Computed values

Formula; System; Theory; Remark; Result
clean Cu(100) single-crystal surface; ordered monolayer of the thiol C11H25NS (R-SH → RS* + ½ H2, R = 11-aminoundecyl); BEEF-vdW on rev-vdW-DF2 geometries; "this kind of calculation missed its lab check; without the metal adatoms that real thiolates bind"; surface density that minimises the energy per adsorbed molecule (3.94, 4.51 and 5.26 compared) 4.51 molecules/nm²
clean Al(111) single-crystal surface; ordered monolayer of the alkyne C14H26 (R-C≡CH → RCC* + ½ H2, R = dodecyl); BEEF-vdW on rev-vdW-DF2 geometries; this kind of calculation missed its lab check; surface density that minimises the energy per adsorbed molecule (3.63, 4.15 and 4.84 compared) 3.63 molecules/nm²
adsorbate-free ZrN(100); ordered monolayer of the carboxylic acid C11H5F17O2 (R-COOH → RCOO* + ½ H2, R = 1H,1H,2H,2H-perfluorodecyl); rev-vdW-DF2; this kind of calculation missed its lab check; surface density that minimises the energy per adsorbed molecule (2.73, 3.18 and 3.82 compared) 2.73 molecules/nm²
bare TiN(100); ordered monolayer of the carboxylic acid C7HF5O2 (R-COOH → RCOO* + ½ H2, R = pentafluorophenyl); rev-vdW-DF2; this kind of calculation missed its lab check; surface density that minimises the energy per adsorbed molecule (2.8, 3.2 and 3.74 compared) 3.74 molecules/nm²
bare GaN(10-10); ordered monolayer of the carboxylic acid C13H10O2 (R-COOH → RCOO* + H*, R = biphenyl-4-yl, H* on a surface anion); BEEF-vdW on rev-vdW-DF2 geometries; this kind of calculation missed its lab check; surface density that minimises the energy per adsorbed molecule (2.43, 3.04 and 4.06 compared) 3.04 molecules/nm²
bare anatase TiO2(101); ordered monolayer of the carboxylic acid C8H8O2 (R-COOH → RCOO* + H*, R = benzyl, H* on a surface anion); rev-vdW-DF2; this kind of calculation missed its lab check; surface density that minimises the energy per adsorbed molecule (2.58, 3.45 and 5.17 compared) 2.58 molecules/nm²
bare NiAl(110); ordered monolayer of the thiol C11H24S (R-SH → RS* + ½ H2, R = undecyl); r2SCAN+rVV10 on rev-vdW-DF2 geometries; this kind of calculation missed its lab check; molecular surface concentration (3.46 or 4.33, whichever has the lower energy per molecule) 3.46 molecules/nm²
bare tetragonal SrTiO3(001), SrO-ended; ordered monolayer of the carboxylic acid C5H10O2 (R-COOH → RCOO* + H*, R = butyl, H* on a surface anion); BEEF-vdW on rev-vdW-DF2 geometries; this kind of calculation missed its lab check; molecular surface concentration (3.3 or 4.95, whichever has the lower energy per molecule) 3.30 molecules/nm²